DFT results

1. gaseous Al(NEt2)3, name: tris(diethylamido)aluminium: ωB97X-D3(BJ) net Hirshfeld charge on the Al atom 0.55 e, Hirshfeld charge on each diethylamido ligand -0.18 e
2. gaseous Al(SiH3)3, name: tris(silyl)aluminium: ωB97X-D3(BJ) net Hirshfeld charge on the Al atom 0.31 e, Hirshfeld charge on each silyl ligand -0.10 e
3. gaseous AlCl3(PH3)⁻, doublet, anion of: trichloro(phosphine)aluminium: ωB97X-D3(BJ) net Hirshfeld charge on the Al atom 0.27 e, minimum Hirshfeld atomic charge q(Cl) -0.35 e, Hirshfeld charge of the most positive chlorine atom -0.33 e, net Hirshfeld charge of the phosphine fragment -0.26 e, Hirshfeld spin population on the Al atom 0.22, min. Hirshfeld spin on one Cl atom 0.02
4. gaseous AlOF, name: fluorooxoaluminium: ωB97X-D3(BJ) net Hirshfeld charge on the Al atom 0.84 e, net Hirshfeld charge on the O atom -0.57 e, net Hirshfeld charge on the F atom -0.27 e